## Eu2O2S [P-3m1], (10-11) surface, slab thickness = 11.9 Å
hybrid DFT (HSE06) results
remark: doubtful: it includes the strain energy of another functional's geometry
γ_surf: 1.59 J/m²

## CuAgHgSnS2Se2 [P1]
GAM results
ΔE_mix vs. P1 Cu2HgSnS2Se2 and P1 Ag2HgSnS2Se2: 7.216 meV/atom

## SrCa2MgAu4 [R-3m]
PET-OMAD-S (machine-learned potential) results
lowest zone-center optical phonon frequency (negative if imaginary): 28.18 1/cm

## ordered Ga0.875Al0.125Sb [Pmm2], neutral Ga-site vacancy (site 3 of 5), 32 atoms per supercell
MS0 results
calculated maximum bandgap in the neighbourhood of the Fermi energy: 0.232 eV
calculated energy gap between occupied and unoccupied states: 0.000 eV

## K3H2F [I4/mmm], neutral H vacancy, 30-atom cell
BLYP results
calculated maximum bandgap in the neighbourhood of the Fermi energy: 2.530 eV
calculated energy gap between occupied and unoccupied states: 0.805 eV

## Ti3Ta2Nb2N7 [Cm], neutral Ta-site vacancy (site 1 of 2), 42 atoms per supercell
DFT (r2SCAN) results
average outward displacement of the defect's nearest neighbors: 0.167 Å
displacement d_max of the most displaced host atom: 0.206 Å

## YRu6As4 [P-6m2]
DFT (LDA) results
average DOS within approximately ±0.4 eV of the Fermi level: 0.577 states/eV per atom

## RuZn3 [I4/mmm], (100) surface, slab thickness = 3.7 Å
hybrid DFT (HSE06) results
remark: doubtful: it includes the strain energy of another functional's geometry
γ_surf: 1.45 J/m²